| Compound | Symmetry | Case | Theory | Remark | Result |
|---|---|---|---|---|---|
| Ti5CrN6 | C2/m, No. 12 | - | PBEsol+DMFT | not the ground state | maximum dynamically screened moment of a d shell in the paramagnetic state 1.106 μB; maximum equal-time d-shell moment 2.033 μB; ratio of the quasiparticle effective mass to the band mass 1.616 |
| HfZr2Se3Te3 | P3m1, No. 156 | - | r2SCAN | - | average DOS within approximately ±0.4 eV of the Fermi level 0.205 states/eV per atom |
| Hf3Ni4Ge2Si2 | C2/m, No. 12 | - | r²SCAN+SOC | - | average DOS within approximately ±0.4 eV of the Fermi level 0.341 states/eV per atom |
| W2Mo8Cr | C2/m | (100) surface, 7.6 Å film | r2SCAN | - | average DOS within approximately ±0.2 eV of the Fermi level 0.881 states/eV per atom |
| SrMgAg5(100) surface | I-4m2, No. 119 | 10.8 Å thick film | r²SCAN+SOC | - | average DOS within approximately ±0.2 eV of the Fermi level 0.401 states/eV per atom |
| Sc10As3Se3 | P-62m, No. 189 | - | r²SCAN+SOC | - | average DOS within approximately ±0.4 eV of the Fermi level 0.670 states/eV per atom |
| CaGeO3 perovskite | Pnma | Er substituting for Ca, 1 in 8 | PBEsol | - | length of lattice vector a 5.339 angstrom; b-axis length 7.487 angstrom; cell parameter along the c axis 5.276 angstrom; mean dopant-site bond length (CN = 8) 2.421 angstrom; change in average atomic volume 1.418 % |
| Hf2NbMo3 | R-3m, No. 166 | W replacing Hf, 1/8 substitution | TM | doubtful: it includes the strain energy of another functional's geometry | substitutional energy 1.28 eV |